{"compound": "gas-to-solid reaction forming one MoSi2(s) from MoCl5(g) and 13/4 SiH3Cl(g), with 5/4 SiCl4(g), 13/4 H2(g) and 13/4 HCl(g) as by-products", "method": "RPBE//rev-vdW-DF2", "remark": "this method missed its lab check, putting depositions too far uphill", "electronic reaction energy [eV]": -2.13, "reaction free energy with each gas at 1 bar (200 °C) [eV]": -3.82, "reaction free energy with each gas at 1 bar (300 °C) [eV]": -4.14, "reaction free energy with each gas at 1 bar (400 °C) [eV]": -4.47}
{"compound": "HfO2:Sm (Pca2₁, 18.8% cation-site substitution, 4.69% of O sites vacant for charge balance)", "system": "mechanically free, single Hf26Sm6O61 SQS, monodomain, long axis as 1, polarization as 3, sign of P taken from the fluorite reference", "method": "LDA", "remark": "not checked against measurements; the polar phase is strongly distorted", "elastic constant C44 [GPa]": 79, "elastic constant C55 [GPa]": 70, "elastic constant C66 [GPa]": 84}
{"compound": "α-cristobalite SiO2(101) with 4.9 single silanols per nm²", "system": "reaction O-MoCl4* + SiH4 → O-MoHCl3* + SiH3Cl (ligand swap with a co-reactant; following O-H* + MoCl5 → O-MoCl4* + HCl; the grafted Mo is bonded to one O of the surface), 1.63 nm² cell", "method": "r2SCAN+rVV10", "Mo-H distance at the transition state (a bond that the reaction forms) [Å]": 1.80, "Si-Cl distance at the transition state (a bond that the reaction forms) [Å]": 2.46, "H-Si distance at the transition state (a bond that the reaction breaks) [Å]": 1.63, "Mo-Cl distance at the transition state (a bond that the reaction breaks) [Å]": 2.51, "lower bound on the transition state's imaginary frequency [cm-1]": 145}
{"compound": "monoclinic zirconium oxide", "system": "Ta replacing Zr", "method": "HSE06", "remark": "a lower state may be missing; a further charge may be stable; this method missed its lab check", "highest stable charge [e]": 1, "lowest stable charge [e]": -1}
{"compound": "wurtzite-structure GaN containing 16.7 at.% calcium and 16.7 at.% titanium relative to total cations", "system": "σ = 0, Ga32Ca8Ti8N48 SQS (one configuration), homogeneous P reversal, wurtzite → h-BN-like → inverted wurtzite", "method": "HSE06 on r2SCAN+rVV10 geometries", "remark": "not checked against measurements", "switching barrier [meV per formula unit]": 284.6}
{"compound": "hexagonal NbSi2 (niobium disilicide)", "space_group": "P6222", "system": "B at an interstitial site", "method": "LAK + defect scattering theory", "remark": "not checked against measurements", "residual resistivity in the dilute limit (averaged over directions) [μΩ cm per at.%]": 29.8}
{"compound": "wurtzite AlN in which Mg replaces 2.08% of the cations and O replaces 2.08% of the anions", "system": "stress-free, Al47MgN47O SQS supercell, one configuration", "method": "PBEsol", "remark": "the same calculation in r2SCAN+rVV10 missed its lab check", "optical permittivity perpendicular to c": 4.51, "optical permittivity along c": 4.74}
{"compound": "the gas-phase dissociation CHClBr → CClBr + H", "method": "r2SCAN-D4//ωB97X-D3(BJ)", "remark": "not checked against measurements", "bond dissociation energy at 0 K [eV]": 3.79}